CaIn3Bi2 (space group C2/c) by PBEsol → shortest interatomic distance 3.083 Å
Pt (platinum) (space group I4/mmm, tetragonal), (110) facet, thickness t = 7.1 Å by PBEsol → N(E) within ~0.2 eV of EF 1.739 states/eV per atom